We ran r2SCAN+rVV10 on Nb-site Ni (NiNb) in D022 niobium trialuminide (space group I4/mmm) (1 in 9) and found that its substitution energy is 1.91 eV.
When Ga substituting for Ni in Ba3NiO4 (space group R-3c) (1 in 4) is calculated with r2SCAN+rVV10, the substitution energy is -1.03 eV.
When P-site Te (TeP) in ordered Ga0.5Al0.5P0.5As0.5 (space group P3m1) (1 in 9) is calculated with HSE06 (remark: doubtful: it includes the strain energy of another functional's geometry), the substitution energy is 1.69 eV.
When Hg-site Ag (AgHg) in Cu2HgSnS2Te2 (space group Fmm2) (1 in 4) is calculated with r2SCAN-L (remark: doubtful: it includes the strain energy of another functional's geometry), the substitution energy is -0.11 eV.
When Ba-site K (KBa) (5-fold site) in Ba2OFAt (space group C2/m) (1 in 12) is calculated with r2SCAN+rVV10, the substitution energy is 4.11 eV.
We ran vdW-DF2 on Re substituting for Mo (12-fold site) in Mo3Al8 (space group C2/m) (1 in 9) (remark: doubtful: it includes the strain energy of another functional's geometry) and found that its substitution energy is 0.59 eV.
We ran r2SCAN on Ga-site Cd (CdGa) in CoGaB2O6 (space group R-3) (1 in 4) (remark: doubtful: the run may have ended in a false, metastable or unconverged electronic or spin state) and found that its substitution energy is 4.94 eV.
We ran r2SCAN+rVV10 on Lu-site Ti (TiLu) (7-fold site) in Lu3TaO7 (space group C2221) (1 in 12) and found that its substitution energy is 2.47 eV.
We ran r2SCAN+SOC on Zn substituting for Al in MoSi2-type Au2Al (space group I4/mmm) (1 in 16) (remark: doubtful: it includes the strain energy of another functional's geometry) and found that its substitution energy is 0.60 eV.
When Pt substituting for Mo in 2H-MoS2 (space group P63/mmc) (1 in 8) is calculated with r2SCAN+rVV10, the substitution energy is 4.70 eV.
We ran r2SCAN on In substituting for Zr in ZrNbNO3 (space group P21) (1 in 4) and found that its substitution energy is 7.10 eV.
When Ge substituting for P (site 4 of 6) in AlB2P3 (space group P3m1) (1 in 18) is calculated with SevenNet-0 (machine-learned potential), the substitution energy is 1.23 eV.
We ran optPBE-vdW on Ge-site Ir (IrGe) in Hf3Ge2 (space group P4/mbm) (1 in 12) (remark: doubtful: it includes the strain energy of another functional's geometry) and found that its substitution energy is 0.12 eV.
When P substituting for Sb (site 2 of 3) in BiSb3Se4Te2 (space group P1) (1 in 9) is calculated with LDA (remark: doubtful: it includes the strain energy of another functional's geometry), the substitution energy is 0.72 eV.
We ran r2SCAN+SOC on Sc-site Lu (LuSc) (site 2 of 2) in YSc4In3N8 (space group P2/m) (1 in 12) and found that its substitution energy is 0.18 eV.
We ran WC on vanadium-site Fe (Fe_{V}) in Ta2NbVN4 (space group P-6m2) (1 in 4) (remark: doubtful: it includes the strain energy of another functional's geometry) and found that its substitution energy is 2.94 eV.
We ran r2SCAN+rVV10 on Zr-site Y (YZr) in zirconium disulfide (space group P63mc) (1 in 8) (remark: doubtful) and found that its substitution energy is 0.60 eV.
We ran rev-vdW-DF2 on Bi-site As (AsBi) in Li2Ba2SbBi (space group P-6m2) (1 in 4) and found that its substitution energy is -0.35 eV.
We ran rVV10 on O substituting for F (site 1 of 3) in MgAu2F8 (space group C2/m) (1 in 24) and found that its substitution energy is 2.69 eV.
When Pd-site Ag (AgPd) in FeSi-type PdAl (1 in 16) is calculated with PBEsol (remark: doubtful), the substitution energy is 1.32 eV.
When Sb-site As (AsSb) (next to 3 Ca, 1 Hf and 2 Zr) in ordered CaHf0.5Zr0.5Sb2 (space group P2/m) (1 in 16) is calculated with optB88-vdW (remark: doubtful: it includes the strain energy of another functional's geometry), the substitution energy is -0.66 eV.
We ran PBEsol on Al-site In (InAl) in Zr3CuAl3Si2 (space group P31m) (1 in 9) and found that its substitution energy is 0.94 eV.
We ran LDA on Mo substituting for Sn in L12 Pt3Sn (space group Pm-3m) (1 in 8) (remark: doubtful: it includes the strain energy of another functional's geometry) and found that its substitution energy is 1.37 eV.
When Pt-site Ag (AgPt) (next to 3 Ca, 3 In, 1 La and 4 Pt) in CaLaPt4In2 (space group P-6m2) (1 in 16) is calculated with r2SCAN (remark: doubtful), the substitution energy is 1.00 eV.